{"compound": "YSc₂AlN₄", "space_group": "Cm", "system": "ordered Cm structure with 46% unlike-atom pairs", "method": "DFT (PBEsol)", "E_rel (reference: Cm ordering, 54% unlike pairs) [meV/atom]": 24.28}